DFT results

With RPBE, we obtain for a Si dangling bond (two O neighbors and one Si neighbor) near the interface between SiO₂ and Si₀.₇₅Ge₀.₂₅(110) pseudomorphically strained to Si (1.4 Å into the amorphous SiO2 from interface 1, total charge 0, reaction: Si-H + NH3 → Si-NH2 + H2) (remark: one path at one site in one model; an end point may not be fully relaxed; more than one step, with one saddle converged; not checked against measurements) a transition-state energy relative to the isolated neutral passivated site and gas-phase NH₃ of 1.93 eV.